First-principles data

## low cristobalite (silicon(IV) oxide), neutral missing Si atom, 24-atom cell
DFT-PBEsol results
net spin magnetic moment per cell: 4 Bohr magnetons
highest spin moment of any atom: 0.768 Bohr magnetons

## YSc3AlN5 (space group R3m), C substituting for N (site 1 of 5), 1 in 15
DFT-PBE results
remark: doubtful: the moment doesn't fit the electron count, so bands are partly filled on this k-mesh
net spin magnetic moment per cell: 0.688 Bohr magnetons
highest spin moment of any atom: 0.255 Bohr magnetons

## rhombohedral Ge3SiC (space group R3m, no. 160), Al atom occupying a Si lattice site (site 1 of 2), 1 in 8
vdW-DF-C09 results
remark: doubtful
net spin magnetic moment per cell: 0.298 Bohr magnetons
highest spin moment of any atom: 0.036 Bohr magnetons

## matlockite (PbFCl), In atom occupying a Pb lattice site, under -1.5% of biaxial strain in the (001) plane, 12.5% In
DFT-PBE results
net spin magnetic moment per cell: 1 Bohr magnetons
highest spin moment of any atom: 0.219 Bohr magnetons

## trigonal In3GaSe2S2 (space group P3m1, no. 156), Cd atom occupying an In lattice site (next to 1 In and 3 S), 1 in 12
PBEsol+D3(BJ) results
remark: doubtful: the moment doesn't fit the electron count, so bands are partly filled on this k-mesh
net spin magnetic moment per cell: 0.548 Bohr magnetons
highest spin moment of any atom: 0.022 Bohr magnetons

## cubic ordered Ga0.25Al0.75N (space group P-43m, no. 215), neutral missing Ga atom, 32-atom cell
DFT-r2SCAN results
net spin magnetic moment per cell: 3 Bohr magnetons
highest spin moment of any atom: 0.465 Bohr magnetons

## trigonal Ti3Co3GeSi2 (space group P31m, no. 157), neutral antisite Ge on the Si sublattice, 27-atom cell
DFT-PBE results
remark: doubtful
net spin magnetic moment per cell: 0.270 Bohr magnetons

## ZrS2, neutral S vacancy in a sheet, 36-atom cell
DFT (LDA) results
remark: doubtful
net spin magnetic moment per cell: 0.168 Bohr magnetons
highest spin moment of any atom: 0.009 Bohr magnetons

## wurtzite boron nitride, neutral N interstitial, 36-atom cell
WC results
net spin magnetic moment per cell: 1 Bohr magnetons
highest spin moment of any atom: 0.223 Bohr magnetons

## tetragonal LaLiOS (space group P4/nmm, no. 129), Hf atom occupying a La lattice site, 12.5% Hf
WC results
net spin magnetic moment per cell: 1 Bohr magnetons
highest spin moment of any atom: 0.494 Bohr magnetons

## rutile tin(IV) oxide, N atom occupying an O lattice site, under +3% of biaxial strain in the (001) plane, 25% N
LDA (VWN) results
net spin magnetic moment per cell: 1 Bohr magnetons
highest spin moment of any atom: 0.627 Bohr magnetons

## monoclinic SnGe2Si3N8 (space group Pm, no. 6), neutral missing Ge atom (site 1 of 2), 28-atom cell
DFT-r2SCAN results
net spin magnetic moment per cell: 4 Bohr magnetons
highest spin moment of any atom: 0.739 Bohr magnetons

## HfSnSSe3 (space group P3m1), As substituting for Se (site 1 of 3), 1 in 12
LAK results
remark: doubtful
net spin magnetic moment per cell: 0.437 Bohr magnetons
highest spin moment of any atom: 0.097 Bohr magnetons

## rhombohedral In2GaAlP4 (indium gallium aluminum phosphide) (space group R3m, no. 160), neutral missing P atom (next to 1 Ga and 3 In), 32-atom cell
DFT-PBE results
remark: doubtful
net spin magnetic moment per cell: 0.087 Bohr magnetons
highest spin moment of any atom: 0.007 Bohr magnetons

## rhombohedral ordered KCl0.5Br0.5 (space group R-3m, no. 166), neutral missing Cl atom, 28-atom cell
DFT-PBEsol results
net spin magnetic moment per cell: 1.002 Bohr magnetons
highest spin moment of any atom: 0.010 Bohr magnetons

## NaS (space group P31m), neutral Na interstitial, 36-atom cell
rSCAN results
remark: doubtful
net spin magnetic moment per cell: 0.950 Bohr magnetons

## trigonal ordered ZrS1.5Se0.5 (space group P-3m1, no. 164), neutral missing Se atom, 36-atom cell
DFT-PBE results
remark: doubtful: the moment doesn't fit the electron count, so bands are partly filled on this k-mesh
net spin magnetic moment per cell: 1.557 Bohr magnetons
highest spin moment of any atom: 0.364 Bohr magnetons

## MgCuO2 (space group P21/m), N substituting for O (site 4 of 4), 6.25% N
DFT-PBEsol results
remark: doubtful: the moment doesn't fit the electron count, so bands are partly filled on this k-mesh
net spin magnetic moment per cell: 1.174 Bohr magnetons
highest spin moment of any atom: 0.474 Bohr magnetons

## GeBi2Te4, neutral Bi-on-Te antisite (next to 3 Ge) in a sheet, under +1% of biaxial strain in its plane, 28-atom cell
vdW-DF-C09 results
remark: doubtful
net spin magnetic moment per cell: 0.266 Bohr magnetons
highest spin moment of any atom: 0.064 Bohr magnetons

## Al2Sc5N7 (space group I-4m2), C substituting for N (site 3 of 4), 7.14% C
DFT-PBEsol results
net spin magnetic moment per cell: 1 Bohr magnetons
highest spin moment of any atom: 0.344 Bohr magnetons

## zinc-blende CdTe (space group F-43m), Sb substituting for Te, 1 in 16
DFT-PBEsol results
remark: doubtful
net spin magnetic moment per cell: 0.001 Bohr magnetons
highest spin moment of any atom: 0.000 Bohr magnetons

## monoclinic ordered Ga0.75Al0.25N (space group Cm, no. 8), neutral missing Ga atom (site 3 of 6), 32-atom cell
DFT-PBE results
net spin magnetic moment per cell: 2.999 Bohr magnetons
highest spin moment of any atom: 0.482 Bohr magnetons

## tetragonal ZrVF6 (zirconium vanadium fluoride) (space group I4/mmm, no. 139), Ta atom occupying a Zr lattice site, 1 in 4
DFT-PBE results
net spin magnetic moment per cell: 1 Bohr magnetons
highest spin moment of any atom: 2.857 Bohr magnetons

## MoSSe (space group P-6m2), Cl substituting for Se, 1 in 8
r²SCAN+rVV10 results
remark: doubtful
net spin magnetic moment per cell: 0.127 Bohr magnetons
highest spin moment of any atom: 0.039 Bohr magnetons

## rutile MgF2 (space group P42/mnm), neutral Mg vacancy, 24-atom cell
DFT-PBEsol results
net spin magnetic moment per cell: 2 Bohr magnetons
highest spin moment of any atom: 0.307 Bohr magnetons

## calcium dibromide, neutral missing Br atom in a sheet, 36-atom cell
PBE+D3(BJ) results
net spin magnetic moment per cell: 1 Bohr magnetons
highest spin moment of any atom: 0.338 Bohr magnetons

## hexagonal WMoS2Se2 (space group P-6m2, no. 187), neutral antisite W on the Se sublattice, 24-atom cell
DFT-PBE results
net spin magnetic moment per cell: 2 Bohr magnetons
highest spin moment of any atom: 0.997 Bohr magnetons

## tetragonal gallium(III) phosphate (space group I-4, no. 82), neutral P interstitial, 30-atom cell
DFT-r2SCAN results
net spin magnetic moment per cell: 1 Bohr magnetons
highest spin moment of any atom: 0.267 Bohr magnetons

## matlockite-type BaFBr (space group P4/nmm), Te substituting for Br, 25% Te
r²SCAN+rVV10 results
net spin magnetic moment per cell: 1 Bohr magnetons
highest spin moment of any atom: 0.429 Bohr magnetons

## rhombohedral ordered Ge1.5Si1.5N4 (space group R-3m, no. 166), neutral missing Ge atom (4-fold site), 28-atom cell
DFT-r2SCAN results
remark: doubtful
net spin magnetic moment per cell: 2 Bohr magnetons

## CuInPI (space group I212121), Ni substituting for Cu, 1 in 8
DFT-r2SCAN results
remark: doubtful
net spin magnetic moment per cell: 1 Bohr magnetons
highest spin moment of any atom: 0.690 Bohr magnetons

## trigonal MgCdSSe (space group P3m1, no. 156), Cu atom occupying a Mg lattice site, 1 in 9
DFT-r2SCAN results
net spin magnetic moment per cell: 1 Bohr magnetons
highest spin moment of any atom: 0.371 Bohr magnetons